First-principles data

- Bi3SbS2Te3Se in Cm: r2SCAN+rVV10 volume 31 Å³/atom
- ZrTi₃Te₄P₂, two-dimensional (2D) nanosheet: PET-OMAD-S (machine-learned potential) formation energy -1.0 eV/atom
- rhombohedral Ag₄Sb₄Se₇S in R3m: BLYP (remark: doubtful: it includes the strain energy of another functional's geometry) formation energy -0.1 eV/atom
- Hf3C2N, (001) film, about 14 Å thick, with B for the outermost C: optB88-vdW work function 4.6 eV